## molybdenum (110) surface with an ordered (2×1) oxygen adlayer in three-fold hollows at half-monolayer coverage, reaction [C4H9S]* + MoCl5 → Cl* + [C4H9S]MoCl4 at a full inhibitor layer of butanethiol (bound by BuSH → C4H9S* + ½ H2; 5.0 per nm²), surface cell area 1.82 nm²
rev-vdW-DF2//r2SCAN+rVV10 results
remark: not checked against measurements; an unconfirmed saddle; the adsorbed precursor is ionized, so this holds only at about one per cell
transition-state energy relative to the adsorbed state: 1.64 eV

## 2×1-reconstructed Ge(100) with both atoms of each dimer terminated by one H apiece, reaction Ge-H* + SiHCl3 → Ge-SiHCl2* + HCl, surface cell area 1.28 nm²
ωB97M-V//r2SCAN+rVV10 results
remark: r2SCAN+rVV10 missed its lab check on barriers
transition-state energy relative to the adsorbed state: 1.99 eV
transition-state energy relative to the separated reactants: 1.56 eV

## hydroxylated hexagonal La₂O₃(0001) (10.0 OH/nm²), reaction C6H6N* + H* → aniline at a full inhibitor layer of aniline (bound by aniline + OH* → C6H6N* + H2O; 3.3 per nm²), surface cell area 1.20 nm²
r2SCAN+rVV10 results
remark: this method missed its lab check on layers' densities and losses; the slab has a lower form; the surface has many forms, and lower ones may exist
activation energy (E_act): 0.76 eV
reaction energy excluding product desorption: 0.45 eV

## pristine W(110), reaction [C4H9S]* + Mo(PhEt)2 → [C4H9S]Mo(PhEt)* + PhEt (Mo(PhEt)2 = bis(ethylbenzene)molybdenum) at a full inhibitor layer of butanethiol (bound by BuSH → C4H9S* + ½ H2; 6.1 per nm²), less one molecule per cell,, surface cell area 1.48 nm²
r2SCAN+rVV10 results
remark: not checked against measurements; from a constrained structure, not a true saddle; the reference layer relaxed to a lower form
transition-state energy relative to the adsorbed state: 5.48 eV

## TiN (100), bare, reaction 2 PC4H10O3* → PC4H10O2* + PC4H9O3* + HO* at a full inhibitor layer of butylphosphonic acid (bound by BuPO3H2 → PC4H10O3* + ½ H2; 5.6 per nm²), surface cell area 1.78 nm²
r2SCAN+rVV10 results
remark: this method missed its lab check on layers' densities and losses
activation energy (E_act): 2.75 eV

## amorphous HfO₂ with 6.7 OH/nm², reaction O-H* + GaCl3 → O-GaCl2* + HCl, surface cell area 1.19 nm²
optB88-vdW//r2SCAN+rVV10 results
remark: r2SCAN+rVV10 missed its lab check on barriers; a lower path may exist; includes a surface proton's move; one patch of a glass that a learned potential made; the products lie above the transition state; the saddle covers only an earlier part of the step
transition-state energy relative to the adsorbed state: 1.10 eV

## clean c-TaN(100), distorted, reaction [C5H4N]* + MoCl5 → Cl* + [C5H4N]MoCl4* at a full inhibitor layer of pyridine (bound by pyridine → C5H4N* + ½ H2; 5.2 per nm²), surface cell area 1.54 nm²
optB88-vdW//r2SCAN+rVV10 results
remark: not checked against measurements; a structure isn't fully relaxed; from a constrained structure, not a true saddle; the adsorbed precursor is ionized, so this holds only at about one per cell; the ideal slab's distortion is peculiar to this cell; the reference layer relaxed to a lower form
transition-state energy relative to the adsorbed state: 5.14 eV

## w-CoO(0001) with a bridging OH density of 5.7 × 10¹⁴ cm⁻² (Co native oxide model), reaction O-H* + HfCp(NMe2)3 → O-Hf(NMe2)3* + CpH (HfCp(NMe2)3 = (cyclopentadienyl)tris(dimethylamido)hafnium), surface cell area 1.40 nm²
optB88-vdW//r2SCAN+rVV10 results
remark: r2SCAN+rVV10 missed its lab check on barriers; a higher saddle may lie on the way; a lower path may exist; includes a rearrangement of the surface; this method nearly closes the oxide's gap
transition-state energy relative to the adsorbed state: 0.78 eV

## pristine Co(0001), reaction C5H7O2* + H2O → Hacac + OH* at a full inhibitor layer of acetylacetone (enol) (bound by Hacac → C5H7O2* + ½ H2; 2.7 per nm²), surface cell area 1.47 nm²
optB88-vdW//r2SCAN+rVV10 results
remark: r2SCAN+rVV10 missed its lab check on layers' densities and losses; a higher saddle may lie on the way
transition-state energy relative to the adsorbed state: 0.80 eV
transition-state energy relative to the separated reactants: 0.45 eV

## methylated amorphous SiO2 (a model of SiOCH), with 2.8 Si-CH3 and 1.4 OH per nm², carrying the product of O-H* + Mo(MeCp)(CO)2(NO) → O-Mo(CO)2(NO)* + MeCpH, reaction Mo(CO)2(NO)* + H2 → MoH(CO)2(NO)* + H* (with that H on an atom that held the fragment), surface cell area 1.45 nm²
ωB97M-V//r2SCAN+rVV10 results
remark: not checked against measurements; one patch of a glass that a learned potential made; the slab may have a lower form
transition-state energy relative to the adsorbed state: 0.96 eV
transition-state energy relative to the separated reactants: 0.90 eV
reaction energy before product desorption, relative to the separated reactants: 0.60 eV

## Si₀.₅Ge₀.₅(100)-(2×1):H (1 H per dimer atom), reaction Si-H* + RuCp2 → Si-Ru(C5H5)* + CpH (with further changes of bonds; RuCp2 = bis(cyclopentadienyl)ruthenium), surface cell area 1.22 nm²
rev-vdW-DF2//r2SCAN+rVV10 results
remark: r2SCAN+rVV10 missed its lab check on barriers; one random arrangement of the alloy
transition-state energy relative to the adsorbed state: 1.66 eV
transition-state energy relative to the separated reactants: 1.13 eV

## a-MoO₃ surface (4.1 OH nm⁻²) representing the native oxide of molybdenum, reaction MoCl5 → MoCl4* + Cl* at a full inhibitor layer of bis(dimethylamino)dimethylsilane (bound by SiMe2(NMe2)2 + H* → SiC4H12N* + C2H7N; 2.0 per nm²), surface cell area 1.46 nm²
HSE06-D3(BJ)//r2SCAN+rVV10 results
remark: not checked against measurements; a structure isn't fully relaxed; an unconfirmed saddle; its electronic state is in doubt; one patch of a glass that a learned potential made
transition-state energy relative to the adsorbed state: 0.39 eV

## pristine Ru(0001), reaction C11H19O2* + H2 → Hthd + H* at a full inhibitor layer of 2,2,6,6-tetramethyl-3,5-heptanedione (enol) (bound by Hthd → C11H19O2* + ½ H2; 1.9 per nm²), surface cell area 1.57 nm²
RPBE//r2SCAN+rVV10 results
remark: r2SCAN+rVV10 missed its lab check on layers' densities and losses; a barrierless path may exist
transition-state energy relative to the adsorbed state: 0.87 eV
transition-state energy relative to the separated reactants: 0.75 eV
largest barrier from any local minimum along the path: 0.73 eV

## bare Ir(111), reaction Hf(NMe2)4 → C8H23HfN4* + H* (by C-H scission; Hf(NMe2)4 = tetrakis(dimethylamido)hafnium), 1.02 nm² cell
RPBE//r2SCAN+rVV10 results
remark: r2SCAN+rVV10 missed its lab check on barriers; crowded by its periodic images
transition-state energy relative to the adsorbed state: 1.20 eV
transition-state energy relative to the separated reactants: 1.13 eV

## hydroxylated monoclinic ZrO2(-111), with 4.5 bridging OH per nm², carrying the product of O-H* + Mo(NMe2)4 → O-Mo(NMe2)3* + HNMe2, reaction Mo(NMe2)3* + H2 → MoH(NMe2)2* + HNMe2 (with further changes of bonds), surface cell area 1.33 nm²
optB88-vdW//r2SCAN+rVV10 results
remark: not checked against measurements; a barrierless path may exist; a bond of the adsorbed molecule is much longer than in the gas; includes a rearrangement of the surface; the precursor's own reaction is doubtful
transition-state energy relative to the adsorbed state: 0.98 eV

## a-WO₃ surface (4.1 OH nm⁻²) representing the native oxide of tungsten, reaction O-H* + Mo(cht)(CO)3 → O-Mo(CO)3(cht·H)* (Mo(cht)(CO)3 = tricarbonyl(cycloheptatriene)molybdenum), surface cell area 1.46 nm²
HSE06-D3(BJ)//r2SCAN+rVV10 results
remark: r2SCAN+rVV10 missed its lab check on barriers; a lower path may exist; one patch of a glass that a learned potential made
transition-state energy relative to the adsorbed state: 0.77 eV
transition-state energy relative to the separated reactants: -0.07 eV

## GaN(0001), with OH on three in four of the top Ga atoms and H2O on the rest, reaction O-H* + HfCl4 → O-HfCl3* + HCl, 1.05 nm² cell
optB88-vdW//r2SCAN+rVV10 results
remark: r2SCAN+rVV10 missed its lab check on barriers; a lower path may exist; includes a surface proton's move; other bonds change too; the polar slab has an unscreened field; the slab has a lower form
transition-state energy relative to the adsorbed state: 0.33 eV

## amorphous Al₂O₃ with 7.2 OH/nm², reaction C10H23Si* + H2 → C10H24Si + H* at a full inhibitor layer of (dimethylamino)dimethyl(octyl)silane (bound by SiMe2(nOct)(NMe2) + H* → SiC10H23* + C2H7N; 2.7 per nm²), surface cell area 1.11 nm²
HSE06-D3(BJ)//r2SCAN+rVV10 results
remark: r2SCAN+rVV10 missed its lab check on layers' densities and losses; a lower path may exist; crowded by its periodic images; includes a surface proton's move; one patch of a glass that a learned potential made; other bonds change too; the slab has a lower form
transition-state energy relative to the adsorbed state: 2.39 eV

## Si(100)-(2×1), with one OH and one H on each dimer, and every OH on the same side of the row, reaction O-H* + HfCp(NMe2)3 → O-Hf(C5H5)(NMe2)2* + HNMe2 (HfCp(NMe2)3 = (cyclopentadienyl)tris(dimethylamido)hafnium), 1.18 nm² cell
optB88-vdW//r2SCAN+rVV10 results
remark: r2SCAN+rVV10 missed its lab check on barriers
transition-state energy relative to the adsorbed state: 0.01 eV
transition-state energy relative to the separated reactants: -1.13 eV

## amorphous Si3N4 with 4.3 NH2 and 4.3 NH per nm², carrying the product of N-H* + CoCp2 → N-Co(C5H5)* + CpH, reaction Co(C5H5)* + H2 → CoH(C5H5)* + H* (with that H on an atom that held the fragment), surface cell area 1.16 nm²
ωB97M-V//r2SCAN+rVV10 results
remark: not checked against measurements; a bond of the adsorbed molecule is much longer than in the gas; includes a rearrangement of the surface; its edge-sharing tetrahedra may be unusually reactive; one patch of a glass that a learned potential made; the precursor's own reaction is doubtful; the reference surface relaxed to a lower form; the slab has a lower form
transition-state energy relative to the adsorbed state: 0.73 eV

## pristine Pt(111), reaction Ru(dmpd)2 → C14H21Ru* + H* (by C-H scission; Ru(dmpd)2 = bis(2,4-dimethylpentadienyl)ruthenium), surface cell area 1.07 nm²
optB88-vdW//r2SCAN+rVV10 results
remark: r2SCAN+rVV10 missed its lab check on barriers; a higher saddle may lie on the way; its electronic state is in doubt; the adsorbed molecule has a nearly broken bond
transition-state energy relative to the adsorbed state: 1.24 eV

## Ru(0001) surface covered by disordered RuO₂ with 3.8 OH/nm² (Ru native-oxide model), reaction C5H7O2* + H2 → Hacac + H* at a full inhibitor layer of acetylacetone (enol) (bound by Hacac + OH* → C5H7O2* + H2O; 2.5 per nm²), surface cell area 1.57 nm²
rev-vdW-DF2//r2SCAN+rVV10 results
remark: r2SCAN+rVV10 missed its lab check on layers' densities and losses; its electronic state is in doubt; one patch of a glass that a learned potential made
transition-state energy relative to the adsorbed state: 1.31 eV
transition-state energy relative to the separated reactants: 1.21 eV
reaction energy before product desorption, relative to the separated reactants: 0.30 eV
reaction energy between isolated reactants and isolated products: 1.62 eV
reaction energy from the separated reactants to the separated products, with the surface annealed: 1.02 eV
energy cost of desorbing the volatile by-product: 1.31 eV